| formula | system | functional | remark | transition-state destabilization relative to the clean surface, both energies referenced to the gas (positive = less stable) [eV] |
|---|---|---|---|---|
| dissociation of adsorbed CH3CH(CH3)OH into CH3C(CH3)OH* and H* on Ru(0001) bearing 1.3 2,4-dimethylpentadienyl per nm² | 1.59 nm² cell, dmpd: 2,4-dimethylpentadienyl | RPBE//rev-vdW-DF2 | the clean surface's cell may differ in width | 0.21 |
| Ir(acac)(CO)2* → Ir(acac)(CO)* + CO* step on iridium (111) bearing 15.5 Zn per nm² | 1.61 nm² cell, acac: acetylacetonate | RPBE//rev-vdW-DF2 | it binds differently on the clean surface | 2.10 |
| surface reaction (CH3)3CNH2(ad) → CH3C(CH2)(CH3)NH2(ad) + H(ad) on ethylbenzene-modified Mo(110) (1.7 molecules nm⁻²) | 1.75 nm² cell, PhEt: ethylbenzene | r2SCAN+rVV10//rev-vdW-DF2 | the same calculation in rev-vdW-DF2 missed its lab check on clean surfaces' barriers; the layer rearranges into a higher form than its reference, and a lower one may exist; the search may have missed a lower arrangement of the layer; the clean surface's cell may differ in width | 0.50 |
| reaction Rh(EtCp)(cod)* → Rh(cyclo[CH2CH2CHCHCH2CHCHCH])(EtCp)* + H* on Rh(111) precovered with 7.6 O per nm² | 1.57 nm² cell, cod: 1,5-cyclooctadiene | optB88-vdW//rev-vdW-DF2 | the same calculation in rev-vdW-DF2 missed its lab check on clean surfaces' barriers; the layer has a lower arrangement that the search missed; the layer rearranges into a higher form than its reference, and a lower one may exist; the search may have missed a lower arrangement of the layer; it binds differently on the clean surface | 0.40 |
| the reaction Mo((CH3)3CN)2(N(CH3)2)2* → Mo(CH3C(CH2)(CH3)N)((CH3)3CN)(N(CH3)2)2* + H* on Si-terminated tetragonal MoSi2(112) precovered with 19.4 Mo per nm² | 1.65 nm² cell | RPBE//rev-vdW-DF2 | the clean surface was searched harder than the layer; it binds differently on the clean surface | -2.86 |
| the reaction Co(cyclo[C(CHCH3)CHCHCHCH])(EtCp)* → Co(EtCp)* + cyclo[C(CHCH3)CHCHCHCH]* on Si-terminated CoSi2(111) precovered with 16.1 Si per nm² | 1.49 nm² cell | optB88-vdW//rev-vdW-DF2 | the same calculation in rev-vdW-DF2 missed its lab check on clean surfaces' barriers; DFT didn't follow the whole path; the clean surface's cell may differ in width; the clean surface's value is doubtful | -0.33 |